{"formula": "LaYSeS", "sg": "R3m", "case": "scandium-on-yttrium substitution (ScY), site fraction 1/7", "xc": "r²SCAN+SOC", "density of states within about 0.4 eV of the Fermi level [states/eV per atom]": 0.446}
{"formula": "Pd12AgSn3", "sg": "P4/mmm", "case": "neutral Pd vacancy (site 5 of 5), 32-atom cell", "xc": "DFT-PBEsol", "density of states within about 0.4 eV of the Fermi level [states/eV per atom]": 0.684}
{"formula": "Be6NiZn", "sg": "R-3m", "case": "gallium-on-beryllium substitution (GaBe) (next to 10 Be, 1 Ni and 3 Zn), site fraction 1/24", "xc": "DFT-PBEsol", "density of states within about 0.4 eV of the Fermi level [states/eV per atom]": 0.186}
{"formula": "Pt3Al2", "sg": "P63/mmc", "xc": "HSE12", "density of states within about 0.4 eV of the Fermi level [states/eV per atom]": 0.157}